crystal  system  functional  remark  ²⁹Si isotropic hyperfine coupling constant [MHz]  ²⁹Si anisotropic hyperfine parameter b (with A∥ = a + 2b) [MHz]
diamond cubic elemental silicon  vacancy–H complex (v_Si–Hᵢ), charge 0, spin 1/2, about Cs symmetry, nucleus: Si with 4 Si at 2.36 Å, 3.8 Å from the atom with the most spin  r²SCAN on HSE06 geometries  the isotropic part lacks core polarization  -29.9  -4.83